Within ωB97X-D3(BJ), gaseous LaCl3(NCMe)⁺ (doublet, cation of: (acetonitrile)trichlorolanthanum) is found to have a zero-point energy of 1.357 eV.
gaseous Ti(NMe2)3⁻ (triplet, anion of: tris(dimethylamido)titanium) was studied in ωB97X-D3(BJ) (remark: a ground state's spin is unsure), where its zero-point energy equals 6.555 eV.
gaseous RuOCl3 (name: trichlorooxoruthenium) was studied in ωB97X-D3(BJ), where its zero-point energy equals 0.191 eV, its lowest harmonic wavenumber equals 80 cm-1 and its highest harmonic wavenumber equals 1071 cm-1.
Within ωB97X-D3(BJ), gaseous CHF2OCH3⁻ (doublet, in loosely held pieces, anion of: difluoromethyl methyl ether) (remark: the ion is at best metastable) is found to have a zero-point energy of 1.486 eV.
gaseous GaMe2(OSiH3)⁻ (doublet, anion of: dimethyl(siloxo)gallium) was studied in ωB97X-D3(BJ), where its zero-point energy equals 2.700 eV.
Within ωB97X-D3(BJ), gaseous HfS2⁺ (doublet, cation of: hafnium disulfide) is found to have a zero-point energy of 0.064 eV.
gaseous MnI⁺ (sextet, cation of: manganese monoiodide) was studied in ωB97X-D3(BJ), where its zero-point energy equals 0.020 eV and its harmonic wavenumber equals 317 cm-1.
gaseous ZnH(OEt) (name: ethoxohydridozinc) was studied in ωB97X-D3(BJ), where its zero-point energy equals 2.084 eV.
Within ωB97X-D3(BJ), gaseous MeCH=NH⁺ (doublet, cation of: ethanimine) is found to have a zero-point energy of 1.786 eV, a lowest harmonic wavenumber of 166 cm-1 and a highest harmonic wavenumber of 3564 cm-1.
gaseous CoH2 (name: cobalt dihydride) was studied in ωB97X-D3(BJ), where its zero-point energy equals 0.279 eV.
Within ωB97X-D3(BJ), gaseous AlCl(NH3)⁺ (doublet, cation of: amminechloroaluminium) is found to have a zero-point energy of 1.106 eV, a lowest harmonic wavenumber of 59 cm-1 and a highest harmonic wavenumber of 3535 cm-1.
Within ωB97X-D3(BJ), gaseous Ta(NEt)Br3 (name: tribromo(ethylimido)tantalum) is found to have a zero-point energy of 2.021 eV.